DFT results

formula & space group & system & method & remark & result \\
\hline
SrAuBi$_{2}$ & No. 129 & - & PBEsol & - & formation energy -0.51 eV per atom \\
RbNa$_{2}$Cu$_{3}$P$_{2}$ & No. 166 & neutral point defect P$_\text{i}$, 32-atom cell, from the pure elements & HSE06 & doubtful: it includes the strain energy of another functional's geometry & formation energy 2.27 eV \\
Cr$_{12}$Sn$_{3}$Si & No. 202 & - & HISS & - & calculated band gap 0.00 eV \\
Rb2HOBr & P21/m & (100) surface, 13.1 Å film & PBEsol & - & ionization potential 4.21 eV \\
InGa$_{3}$N$_{2}$As$_{2}$ & No. 8 & - & r²SCAN & - & volume 17.9 Å³ per atom \\
LaRu2Ga2 & I4/mmm & Au substituting for Ru, 1 in 10 & PBEsol & - & density of states within about 0.4 eV of the Fermi level 0.630 states/eV per atom \\
Mg$_{2}$InCr$_{3}$S$_{8}$ & No. 166 & point defect Ni$_\text{Cr}$, 1 in 6 & PBEsol+DMFT & not the ground state & largest lasting moment of a d shell in the paramagnet 3.145 μB; largest instantaneous moment of a d shell 3.344 μB \\
La$_{5}$Rh$_{2}$Ge & No. 69 & neutral point defect La$_\text{Rh}$, 32-atom cell, from the pure elements & PBEsol & - & formation energy 2.57 eV \\
Ti$_{2}$CoNiSi$_{2}$ & No. 26 & neutral point defect Ni$_\text{Ti}$ (next to 4 Co, 2 Ni and 5 Si), 24-atom cell & r²SCAN+rVV10 & doubtful: the average over energy may be far from the value at the Fermi level itself, and can even change the other way & density of states within about 0.4 eV of the Fermi level 0.715 states/eV per atom \\
RuN2 & Pnnm & Zn substituting for Ru, 1 in 8 & PBEsol & - & lattice constant a 4.038 Å; lattice constant b 4.849 Å; lattice constant c 2.722 Å; mean distance from the doped site to its 6 nearest neighbours 2.138 Å; change in volume per atom 1.036 % \\
A15 Nb3Pt & Pm-3n & Al substituting for Nb, 1 in 24 & PBEsol & - & substitution energy -0.42 eV \\
(010)-oriented YWN$_{3}$ surface & No. 12 & 3.6 Å film & HSE06 & - & surface energy 1.09 J/m² \\
fcc Ni & - & point defect Rh$_\text{Ni}$, 1 in 27 & PBEsol & - & lattice constant a 3.480 Å; mean distance from the doped site to its 12 nearest neighbours 2.481 Å; change in volume per atom 1.507 % \\
Lu$_{2}$Cu$_{2}$SrPbSe$_{6}$ & No. 38 & - & MVS & - & mean electron effective mass 0.59 electron masses \\
(010)-oriented MgZnSe$_{2}$ surface & No. 26 & 7.1 Å film & HSE06 & - & calculated smallest direct gap 3.324 eV \\
HfVMnSi2 & C2/m & - & PBEsol & - & volume 14.1 Å³ per atom \\
(101)-oriented Hf$_{2}$CN surface & No. 141 & 8.1 Å film & rev-vdW-DF2 & - & density of states within about 0.2 eV of the Fermi level 0.199 states/eV per atom \\
TiIrO$_{4}$ & No. 109 & - & HSE06 & - & calculated band gap 0.00 eV \\
(100)-oriented La$_{3}$Co surface & No. 62 & 3.5 Å film & r²SCAN & - & surface energy 0.96 J/m² \\
TiFe$_{2}$Al$_{5}$ & No. 139 & - & HSE06 & - & net magnetic moment 0.63 μB per atom \\
(10$\bar{1}$1)-oriented Fe$_{4}$Co$_{3}$ surface & No. 166 & 10.1 Å film & BEEF-vdW & - & net magnetic moment 2.32 μB per atom \\
(001)-oriented YRu$_{4}$Sn$_{6}$ surface & No. 121 & 4.9 Å film & PBEsol+DMFT & - & largest lasting moment of a d shell in the paramagnet 0.281 μB; largest instantaneous moment of a d shell 1.528 μB; mass enhancement of the quasiparticles 1.218 \\
Na2CdSTe & P3m1 & - & r²SCAN+D4 & - & calculated widest gap near the Fermi level 1.944 eV; calculated gap between filled and empty levels 1.944 eV \\
MAX-phase Ti$_{2}$GaN & - & point defect C$_\text{N}$, 12.5% C & HSE06 & - & density of states within about 0.4 eV of the Fermi level 0.308 states/eV per atom \\
LaRu$_{2}$Sb$_{2}$ & - & (101) surface slab, about 8 Å thick (on the ordered crystal's own axes), with Bi for the outermost Sb & PBEsol & - & work function 4.33 eV \\
K$_{2}$IrF$_{6}$ & No. 164 & point defect Sr$_\text{K}$, 1 in 6 & r²SCAN+D3(BJ) & - & net spin moment of the cell 2 μB; largest spin moment on one atom 0.397 μB \\
rutile MoO2 & P42/mnm & - & vdW-DF2 & - & net magnetic moment 0.65 μB per atom \\
Sr$_{2}$Au$_{4}$ZnSi$_{3}$ & No. 21 & point defect Al$_\text{Si}$ (5-fold site), 1 in 9 & r²SCAN+SOC & doubtful: it includes the strain energy of another functional's geometry & substitution energy -0.40 eV \\
Al$_{3}$GaSb$_{3}$As & No. 160 & point defect Sn$_\text{Ga}$, 1 in 4 & PET-MAD-S 1.6+D3(BJ) (machine-learned potential) & - & substitution energy 0.57 eV \\
Mg3Au2Zn2 & Cmmm & (110) surface, 11.9 Å film & HSE06 & - & calculated band gap 0.00 eV \\
Sc$_{6}$Ge$_{2}$PTe$_{3}$ & No. 12 & - & HSE06 & - & calculated band gap 0.00 eV \\
MoVTe$_{4}$ & No. 8 & - & r²SCAN & doubtful: it includes the strain energy of another functional's geometry & formation energy -0.31 eV per atom \\